{"formula": "orthorhombic ordered BaTe0.75Se0.25", "sg": "Cmmm", "xc": "r2SCAN+rVV10", "rms displacement of Ba along the a axis at 298 K [angstrom]": 0.111, "RMS atomic displacement (Ba, b axis, 298 K) [angstrom]": 0.114, "rms displacement of Ba along c at 298 K [angstrom]": 0.110, "rms displacement of Te along the a axis at 298 K [angstrom]": 0.110, "RMS atomic displacement (Te, b axis, 298 K) [angstrom]": 0.113, "rms displacement of Te along c at 298 K [angstrom]": 0.110}
{"formula": "orthorhombic BaCaGe", "sg": "Pnma", "xc": "r2SCAN", "rms displacement of Ge along the a axis at 298 K [angstrom]": 0.111, "RMS atomic displacement (Ge, b axis, 298 K) [angstrom]": 0.109, "rms displacement of Ge along c at 298 K [angstrom]": 0.112}
{"formula": "Cu3NbTe2Se2", "sg": "Cmm2", "xc": "r2SCAN+rVV10", "rms displacement of Cu along the a axis at 298 K [angstrom]": 0.114, "RMS atomic displacement (Cu, b axis, 298 K) [angstrom]": 0.119, "rms displacement of Cu along c at 298 K [angstrom]": 0.117, "rms displacement of Nb along the a axis at 298 K [angstrom]": 0.079, "RMS atomic displacement (Nb, b axis, 298 K) [angstrom]": 0.083, "rms displacement of Nb along c at 298 K [angstrom]": 0.082}
{"formula": "orthorhombic BaVN2", "sg": "Cmce", "xc": "r2SCAN", "rms displacement of Ba along the a axis at 298 K [angstrom]": 0.097, "RMS atomic displacement (Ba, b axis, 298 K) [angstrom]": 0.091, "rms displacement of Ba along c at 298 K [angstrom]": 0.086, "rms displacement of V along the a axis at 298 K [angstrom]": 0.077, "RMS atomic displacement (V, b axis, 298 K) [angstrom]": 0.076, "rms displacement of V along c at 298 K [angstrom]": 0.072}
{"formula": "Lu6RuO12", "sg": "R-3", "xc": "r2SCAN", "rms displacement of Lu along c at 298 K [angstrom]": 0.065, "√⟨u_⊥c²⟩ of Lu at 298 K [angstrom]": 0.068, "rms displacement of Ru along c at 298 K [angstrom]": 0.057, "√⟨u_⊥c²⟩ of Ru at 298 K [angstrom]": 0.055, "rms displacement of O along c at 298 K [angstrom]": 0.076, "√⟨u_⊥c²⟩ of O at 298 K [angstrom]": 0.081}
{"formula": "orthorhombic Ca4Ti3O10", "sg": "Pbca", "xc": "r2SCAN", "rms displacement of Ca along the a axis at 298 K [angstrom]": 0.087, "RMS atomic displacement (Ca, b axis, 298 K) [angstrom]": 0.091, "rms displacement of Ca along c at 298 K [angstrom]": 0.077, "rms displacement of Ti along the a axis at 298 K [angstrom]": 0.068, "RMS atomic displacement (Ti, b axis, 298 K) [angstrom]": 0.067, "rms displacement of Ti along c at 298 K [angstrom]": 0.069}
{"formula": "trigonal titanium dibromide (TiBr2)", "sg": "P-3m1", "xc": "r2SCAN+U+rVV10", "rms displacement of Ti along c at 298 K [angstrom]": 0.136, "√⟨u_⊥c²⟩ of Ti at 298 K [angstrom]": 0.112, "rms displacement of Br along c at 298 K [angstrom]": 0.123, "√⟨u_⊥c²⟩ of Br at 298 K [angstrom]": 0.121}
{"formula": "orthorhombic Ca2CdP2", "sg": "Cmc21", "xc": "r2SCAN", "rms displacement of Ca along the a axis at 298 K [angstrom]": 0.098, "RMS atomic displacement (Ca, b axis, 298 K) [angstrom]": 0.106, "rms displacement of Ca along c at 298 K [angstrom]": 0.112, "rms displacement of Cd along the a axis at 298 K [angstrom]": 0.088, "RMS atomic displacement (Cd, b axis, 298 K) [angstrom]": 0.101, "rms displacement of Cd along c at 298 K [angstrom]": 0.108}
{"formula": "trigonal CoPtF6", "sg": "P-31c", "xc": "r2SCAN+U", "rms displacement of Co along c at 298 K [angstrom]": 0.086, "√⟨u_⊥c²⟩ of Co at 298 K [angstrom]": 0.084, "rms displacement of Pt along c at 298 K [angstrom]": 0.072, "√⟨u_⊥c²⟩ of Pt at 298 K [angstrom]": 0.074, "rms displacement of F along c at 298 K [angstrom]": 0.112, "√⟨u_⊥c²⟩ of F at 298 K [angstrom]": 0.104}
{"formula": "orthorhombic magnesium selenite (MgSeO3)", "sg": "Pnma", "xc": "r2SCAN", "rms displacement of O along the a axis at 298 K [angstrom]": 0.085, "RMS atomic displacement (O, b axis, 298 K) [angstrom]": 0.079, "rms displacement of O along c at 298 K [angstrom]": 0.078}
{"formula": "SrRh2(SeO3)4", "sg": "P2/m", "xc": "r2SCAN", "rms displacement of Se along the a axis at 298 K [angstrom]": 0.075, "RMS atomic displacement (Se, b axis, 298 K) [angstrom]": 0.081, "rms displacement of Se along c at 298 K [angstrom]": 0.077, "rms displacement of O along the a axis at 298 K [angstrom]": 0.100, "RMS atomic displacement (O, b axis, 298 K) [angstrom]": 0.104, "rms displacement of O along c at 298 K [angstrom]": 0.104}
{"formula": "orthorhombic KAl2(PO4)2F·4H2O", "sg": "Pba2", "xc": "r2SCAN+rVV10", "rms displacement of H along the a axis at 298 K [angstrom]": 0.163, "RMS atomic displacement (H, b axis, 298 K) [angstrom]": 0.171, "rms displacement of H along c at 298 K [angstrom]": 0.153, "rms displacement of P along the a axis at 298 K [angstrom]": 0.070, "RMS atomic displacement (P, b axis, 298 K) [angstrom]": 0.072, "rms displacement of P along c at 298 K [angstrom]": 0.069}
{"formula": "orthorhombic Sm3RuO7", "sg": "Amm2", "xc": "r2SCAN", "rms displacement of O along the a axis at 298 K [angstrom]": 0.078, "RMS atomic displacement (O, b axis, 298 K) [angstrom]": 0.091, "rms displacement of O along c at 298 K [angstrom]": 0.115}
{"formula": "rhombohedral TlErTe2", "sg": "R-3m", "xc": "r2SCAN+rVV10", "rms displacement of Tl along c at 298 K [angstrom]": 0.145, "√⟨u_⊥c²⟩ of Tl at 298 K [angstrom]": 0.153, "rms displacement of Er along c at 298 K [angstrom]": 0.111, "√⟨u_⊥c²⟩ of Er at 298 K [angstrom]": 0.094, "rms displacement of Te along c at 298 K [angstrom]": 0.105, "√⟨u_⊥c²⟩ of Te at 298 K [angstrom]": 0.099}
{"formula": "ThAgPO", "sg": "P4/nmm", "xc": "r2SCAN", "rms displacement of O along c at 298 K [angstrom]": 0.084, "√⟨u_⊥c²⟩ of O at 298 K [angstrom]": 0.075}
{"formula": "tetragonal BiCoSbO6", "sg": "P42nm", "xc": "r2SCAN+U", "rms displacement of Bi along c at 298 K [angstrom]": 0.051, "√⟨u_⊥c²⟩ of Bi at 298 K [angstrom]": 0.060, "rms displacement of Co along c at 298 K [angstrom]": 0.057, "√⟨u_⊥c²⟩ of Co at 298 K [angstrom]": 0.073, "rms displacement of Sb along c at 298 K [angstrom]": 0.050, "√⟨u_⊥c²⟩ of Sb at 298 K [angstrom]": 0.058}
{"formula": "hexagonal BaGeSi3O9", "sg": "P-6c2", "xc": "r2SCAN", "rms displacement of Ba along c at 298 K [angstrom]": 0.121, "√⟨u_⊥c²⟩ of Ba at 298 K [angstrom]": 0.087, "rms displacement of Ge along c at 298 K [angstrom]": 0.056, "√⟨u_⊥c²⟩ of Ge at 298 K [angstrom]": 0.064, "rms displacement of Si along c at 298 K [angstrom]": 0.064, "√⟨u_⊥c²⟩ of Si at 298 K [angstrom]": 0.060}
{"formula": "monoclinic Sr2Ca3As4", "sg": "P21/c", "xc": "r2SCAN+rVV10", "rms displacement of As along the a axis at 298 K [angstrom]": 0.104, "RMS atomic displacement (As, b axis, 298 K) [angstrom]": 0.096, "rms displacement of As along c at 298 K [angstrom]": 0.096}
{"formula": "monoclinic AgScW2O8", "sg": "C2/c", "xc": "r2SCAN", "rms displacement of W along the a axis at 298 K [angstrom]": 0.076, "RMS atomic displacement (W, b axis, 298 K) [angstrom]": 0.075, "rms displacement of W along c at 298 K [angstrom]": 0.060, "rms displacement of O along the a axis at 298 K [angstrom]": 0.090, "RMS atomic displacement (O, b axis, 298 K) [angstrom]": 0.096, "rms displacement of O along c at 298 K [angstrom]": 0.086}
{"formula": "tetragonal CaFeAsF", "sg": "P4/nmm", "xc": "r2SCAN", "rms displacement of F along c at 298 K [angstrom]": 0.105, "√⟨u_⊥c²⟩ of F at 298 K [angstrom]": 0.093}
{"formula": "GeV2O4F2", "sg": "Pnma", "xc": "r2SCAN+U", "rms displacement of Ge along the a axis at 298 K [angstrom]": 0.060, "RMS atomic displacement (Ge, b axis, 298 K) [angstrom]": 0.060, "rms displacement of Ge along c at 298 K [angstrom]": 0.059, "rms displacement of V along the a axis at 298 K [angstrom]": 0.063, "RMS atomic displacement (V, b axis, 298 K) [angstrom]": 0.062, "rms displacement of V along c at 298 K [angstrom]": 0.066}
{"formula": "tetragonal CuAuAl2Se4", "sg": "I-42m", "xc": "r2SCAN", "rms displacement of Se along c at 298 K [angstrom]": 0.114, "√⟨u_⊥c²⟩ of Se at 298 K [angstrom]": 0.145}
{"formula": "Na2CaP2O7", "sg": "P-1", "xc": "r2SCAN", "rms displacement of Na along the a axis at 298 K [angstrom]": 0.127, "RMS atomic displacement (Na, b axis, 298 K) [angstrom]": 0.150, "rms displacement of Na along c at 298 K [angstrom]": 0.140, "rms displacement of Ca along the a axis at 298 K [angstrom]": 0.101, "RMS atomic displacement (Ca, b axis, 298 K) [angstrom]": 0.087, "rms displacement of Ca along c at 298 K [angstrom]": 0.089}
{"formula": "monoclinic Ba2RuO2Se2", "sg": "C2/m", "xc": "r2SCAN", "rms displacement of O along the a axis at 298 K [angstrom]": 0.080, "RMS atomic displacement (O, b axis, 298 K) [angstrom]": 0.094, "rms displacement of O along c at 298 K [angstrom]": 0.108, "rms displacement of Se along the a axis at 298 K [angstrom]": 0.093, "RMS atomic displacement (Se, b axis, 298 K) [angstrom]": 0.088, "rms displacement of Se along c at 298 K [angstrom]": 0.085}
{"formula": "orthorhombic rubidium tetrachlorocuprate (Rb2CuCl4)", "sg": "Cmce", "xc": "r2SCAN+rVV10", "rms displacement of Rb along the a axis at 298 K [angstrom]": 0.138, "RMS atomic displacement (Rb, b axis, 298 K) [angstrom]": 0.168, "rms displacement of Rb along c at 298 K [angstrom]": 0.168, "rms displacement of Cu along the a axis at 298 K [angstrom]": 0.125, "RMS atomic displacement (Cu, b axis, 298 K) [angstrom]": 0.132, "rms displacement of Cu along c at 298 K [angstrom]": 0.132}
{"formula": "EuClF", "sg": "P4/nmm", "xc": "r2SCAN", "rms displacement of Eu along c at 298 K [angstrom]": 0.098, "√⟨u_⊥c²⟩ of Eu at 298 K [angstrom]": 0.090, "rms displacement of Cl along c at 298 K [angstrom]": 0.107, "√⟨u_⊥c²⟩ of Cl at 298 K [angstrom]": 0.110, "rms displacement of F along c at 298 K [angstrom]": 0.106, "√⟨u_⊥c²⟩ of F at 298 K [angstrom]": 0.102}
{"formula": "rhombohedral Sr4PtO6", "sg": "R-3c", "xc": "r2SCAN", "rms displacement of Sr along c at 298 K [angstrom]": 0.077, "√⟨u_⊥c²⟩ of Sr at 298 K [angstrom]": 0.081, "rms displacement of Pt along c at 298 K [angstrom]": 0.055, "√⟨u_⊥c²⟩ of Pt at 298 K [angstrom]": 0.058, "rms displacement of O along c at 298 K [angstrom]": 0.080, "√⟨u_⊥c²⟩ of O at 298 K [angstrom]": 0.087}
{"formula": "tetragonal BeGeSb2", "sg": "I-42d", "xc": "r2SCAN+rVV10", "rms displacement of Be along c at 298 K [angstrom]": 0.102, "√⟨u_⊥c²⟩ of Be at 298 K [angstrom]": 0.104, "rms displacement of Ge along c at 298 K [angstrom]": 0.092, "√⟨u_⊥c²⟩ of Ge at 298 K [angstrom]": 0.093, "rms displacement of Sb along c at 298 K [angstrom]": 0.090, "√⟨u_⊥c²⟩ of Sb at 298 K [angstrom]": 0.091}
{"formula": "CaZnGeO4", "sg": "Cmcm", "xc": "r2SCAN", "rms displacement of Ca along the a axis at 298 K [angstrom]": 0.083, "RMS atomic displacement (Ca, b axis, 298 K) [angstrom]": 0.085, "rms displacement of Ca along c at 298 K [angstrom]": 0.075, "rms displacement of Zn along the a axis at 298 K [angstrom]": 0.111, "RMS atomic displacement (Zn, b axis, 298 K) [angstrom]": 0.081, "rms displacement of Zn along c at 298 K [angstrom]": 0.089}
{"formula": "monoclinic Sr2VN3", "sg": "C2/c", "xc": "r2SCAN", "rms displacement of Sr along the a axis at 298 K [angstrom]": 0.103, "RMS atomic displacement (Sr, b axis, 298 K) [angstrom]": 0.083, "rms displacement of Sr along c at 298 K [angstrom]": 0.078, "rms displacement of V along the a axis at 298 K [angstrom]": 0.066, "RMS atomic displacement (V, b axis, 298 K) [angstrom]": 0.069, "rms displacement of V along c at 298 K [angstrom]": 0.061}
{"formula": "β-K2SO4-type dicesium zinc tetrachloride", "xc": "r2SCAN+rVV10", "rms displacement of Cl along the a axis at 298 K [angstrom]": 0.175, "RMS atomic displacement (Cl, b axis, 298 K) [angstrom]": 0.196, "rms displacement of Cl along c at 298 K [angstrom]": 0.207}
{"formula": "orthorhombic rubidium tetrathiomolybdate (Rb2MoS4)", "sg": "Pnma", "xc": "r2SCAN+rVV10", "rms displacement of S along the a axis at 298 K [angstrom]": 0.158, "RMS atomic displacement (S, b axis, 298 K) [angstrom]": 0.165, "rms displacement of S along c at 298 K [angstrom]": 0.174}